| Formula | Symmetry | System | Method | Result |
|---|---|---|---|---|
| orthorhombic-II hafnium oxide | - | cobalt substituting for hafnium, 12.5% Co | DD-r2SCANH | total spin magnetic moment of the cell 3 Bohr magnetons; highest spin magnetic moment among all atomic sites 3.043 Bohr magnetons |
| PbGeP2O8 | C2/c, no. 15 | neutral vacant germanium site, 48-atom cell | DD-r2SCANH | theoretical maximum gap around the Fermi energy 3.572 eV; theoretical energy of the lowest unoccupied state relative to the highest occupied state 1.027 eV; total spin magnetic moment of the cell 2 Bohr magnetons; highest spin magnetic moment among all atomic sites 0.704 Bohr magnetons |
| La2Pt2SbP | P3m1 | (11-20) surface, 4.4 Å film | r2SCAN | average nearest-neighbour interatomic distance 2.634 Å; separation of the film's two opposite outermost atomic planes 3.686 Å; minimum interatomic distance 2.439 Å |
| InS | R-3m | - | r2SCAN+D3(BJ) | harmonic mean of the directional hole effective masses 0.337 mₑ |